Computed values

Calculations on intermetallic NiNb (P2_1/m, #11) (on the lattice of NiHf) with hybrid DFT (HSE06) yield a frequency of the lowest Γ-point optical mode (negative values denote imaginary frequencies) of 98.23 cm^-1.